monoclinic HfO2(-111) bearing 2.3 terminal and 2.3 bridging OH groups per nm², after uptake of 6.1 HF per nm², in-plane supercell area: 1.31 nm2 by r2SCAN+rVV10 (remark: a rebuilt layer, which a real surface needn't reach) -> mean Bader charge (added H bonded to 1 O) 0.65 e, mean H-O bond length (added H bonded to 1 O) 0.985 Å
gaseous Mo(NH2), name: amidomolybdenum by ωB97M-V without VV10//ωB97X-D3(BJ) (remark: a structure keeps a stray imaginary mode) -> dipole moment 1.18 D
gaseous GaMe2(hfac), name: (hexafluoroacetylacetonato)dimethylgallium by r2SCAN-D4//ωB97X-D3(BJ) (remark: not checked against measurements) -> vertical ionization energy 9.09 eV, adiabatic ionization energy 8.75 eV, vertical electron affinity 1.38 eV, adiabatic electron affinity 2.04 eV, anion vertical detachment energy 2.44 eV
Σ65 (740)[001] symmetric tilt grain boundary in diamond-cubic Si by PBEsol (remark: not checked against measurements) -> work of separation 2.52 J/m²
gallium-doped wurtzite Al0.67Sc0.33N (16.7% of cation sites), (0001) growth plane, 0% biaxial strain, one quasi-random Al24Sc16Ga8N48 simulation cell, free of domain walls by r2SCAN+rVV10 (remark: this method missed its lab check) -> piezoelectric constant d33,f of a clamped film (along its normal) 10.79 pm/V
La2 Ni2 Zn1 [Immm, No. 71], r2SCAN-relaxed structure, a < b < c by HSE06 -> ballistic conductance per area (across the (111) plane) 0.447 ×10¹⁵ S/m²
one Sb atom on free-standing monolayer 1H-TaS2 with O in place of one S of the upper face by RPBE on rev-vdW-DF2 geometries (remark: the same calculation in r2SCAN+rVV10 missed its lab check; a site away from the opening is lower) -> binding energy (at its deepest site, against the free atom, positive if bound) 1.60 eV, energy relative to an adatom on the pristine sheet (at its deepest site) -0.03 eV
Cu1 Pb1 Y1 [P6_3mc, No. 186], r2SCAN-relaxed structure by r2SCAN + spin-orbit coupling -> product ρλ of resistivity and mean free path (constant mean free path, along a) 67.5 ×10⁻¹⁶ Ω m², product ρλ of resistivity and mean free path (constant mean free path, along c) 147 ×10⁻¹⁶ Ω m², product ρλ of resistivity and mean free path (constant mean free path, from the conductivity's mean over directions) 82.3 ×10⁻¹⁶ Ω m²
clean (111) facet of Cu, tetrakis(tert-butoxo)hafnium adsorbed on a full inhibitor layer of butylphosphonic acid (bound by BuPO3H2 → PC4H10O3* + ½ H2; 5.4 per nm²), less one molecule per cell,, 1.48 nm² periodic slab model by r2SCAN+rVV10 (remark: the reference layer relaxed to a lower form) -> shortest distance from the molecule's C to an inhibitor's H 2.68 Å, height of the precursor's Hf above the undisturbed layer's top heavy atom 3.5 Å, net Bader charge of the adsorbed molecule 0.02 e
Ta((CH3)3CN)(CH3NCH2)(N(CH3)2)2 adsorbed on N-terminated ε-TaN(10-11) by RPBE//rev-vdW-DF2 (remark: the same calculation in rev-vdW-DF2 missed its lab check) -> formation energy (against Ta(s), CH4(g), NH3(g) and H2(g)) 8.83 eV
gallium zinc oxide (amorphous, 2 Ga per 1 Zn), Ga atom (bonded to 4 O; 2.84 Å from the defect) at interstitial H (charge +1; as a hydroxyl; nearest metals Ga at 2.4 Å, Zn at 2.5 Å, Ga at 2.7 Å, Ga at 2.8 Å and Zn at 2.8 Å) by r²SCAN (remark: such values missed their lab check; a learned potential made the glass) -> quadrupole coupling C_Q of ⁷¹Ga -21.7 MHz, field-gradient asymmetry η 0.56
CH2OH* → HCHO* + H* on the Si-terminated NiSi2(111) surface by RPBE//rev-vdW-DF2 (remark: not checked against measurements) -> reaction energy (each species adsorbed separately) -0.11 eV
amorphous WO3 with 4.1 × 10¹⁴ OH/cm² (model of W native oxide), reaction C4H9S* + H2 → BuSH + H* at a full inhibitor layer of butanethiol (bound by BuSH + OH* → C4H9S* + H2O; 4.1 per nm²), 1.46 nm² slab cell, gas phase at 10 Pa by transition-state theory on optB88-vdW//r2SCAN+rVV10 (remark: r2SCAN+rVV10 missed its lab check on layers' densities and losses; one patch of a glass that a learned potential made; the loss may only thin the layer) -> log10 of the net rate per site in s⁻¹, ignoring competing reactions (150 °C) -15.5, log10 of the net rate per site in s⁻¹, ignoring competing reactions (250 °C) -12.1, log10 of the net rate per site in s⁻¹, ignoring competing reactions (350 °C) -9.7, log10 of the net rate per site in s⁻¹, ignoring competing reactions (450 °C) -8.1
β-Si3N4, phosphorus-for-nitrogen substitution (PN), charge 0, on the N site with 3 Si at 1.73 to 1.74 Å, atom: P with 3 Si at 2.09 to 2.10 Å, part of the defect by r²SCAN -> Bader charge of P (ground state) -1.89 e
amorphous In-Ga oxide (In:Ga = 3:1), O atom (bonded to 3 In and 1 Ga; 3.06 Å from the defect) at an O vacancy holding one H (charge -1; as H on metal; the missing O was bonded to 1 In and 2 Ga; nearest metals Ga at 1.7 Å, Ga at 1.9 Å, In at 2.0 Å, In at 3.2 Å and Ga at 3.2 Å) by r²SCAN (remark: such values missed their lab check; a learned potential made the glass; it may ionize in a larger cell; metals trap two of the electrons, and in HSE06 such forms are almost never as stable as charge +1) -> quadrupole coupling C_Q of ¹⁷O 2.99 MHz, field-gradient asymmetry η 0.32
SiO2(101) (α-cristobalite) with a surface Cl density of 4.9 nm⁻², recoil ejection of O from the surface, T = 0 K, cell area A = 1.63 nm², E_recoil = 11.28 eV, outward and ⊥ surface, O bound to 2 substrate Si atoms, height −1.87 Å relative to the topmost atom, single trajectory by r2SCAN molecular dynamics -> magnetic moment within the O's atomic spheres (at 90.35 fs) 1.53 μB, magnetic moment within the O's atomic spheres (at 117.35 fs) 1.54 μB, magnetic moment within the O's atomic spheres (at 141.35 fs) 1.56 μB